First-principles data

At the r2SCAN meta-GGA level, the (30$\bar{1}$) face of Ag$_{2}$Ga$_{5}$Mg$_{4}$ (space group P2/m, no. 10) shows a workfunction of 4.13 eV.
According to r2SCAN meta-GGA, the (021) face of Ac$_{7}$Rh$_{5}$ (space group Cmcm, no. 63) has a workfunction of 2.37 eV.
According to r2SCAN meta-GGA, the (01$\bar{1}$1) face of IrPt$_{2}$ (space group P$\bar{3}$m1, no. 164) has a workfunction of 5.66 eV.
At the r2SCAN meta-GGA level, the (100) face of MgPd$_{6}$Sn (space group P4/mmm, no. 123) shows a workfunction of 4.69 eV.